First-principles data

[HSE06, with r2SCAN's spin-orbit correction] Ba2Sr2BiSbTe in P212121, light: sun, lifetime: 1, gap: HSE06, bands: semilocal: calculated band gap in the cell = 1.39 eV
[HSE06, with r2SCAN's spin-orbit correction] ThTe2I2 in C2/m, light: 520, lifetime: 1, gap: HSE06, bands: semilocal: calculated band gap in the cell = 1.34 eV
[HSE06, with r2SCAN's spin-orbit correction] MgIn2Se4 in I-4, light: 520, lifetime: 1, gap: HSE06, bands: semilocal: calculated band gap in the cell = 2.21 eV
[HSE06, with r2SCAN's spin-orbit correction] Ga27As25N2 in P1: calculated band gap in the cell = 0.78 eV
[HSE06, with r2SCAN's spin-orbit correction] SiTeS in Cc, light: 450, lifetime: 1, gap: HSE06, bands: semilocal: calculated band gap in the cell = 2.40 eV
[HSE06, with r2SCAN's spin-orbit correction] Bi2Mg8Te5 in C2, light: 520, lifetime: 1, gap: HSE06, bands: semilocal: calculated band gap in the cell = 1.89 eV
[HSE06, with r2SCAN's spin-orbit correction] Ba4As2Te in P-4: calculated band gap in the cell = 1.60 eV
[HSE06, with r2SCAN's spin-orbit correction] TeS7 in P21/c, light: 450, lifetime: 1, gap: HSE06, bands: semilocal: calculated band gap in the cell = 2.49 eV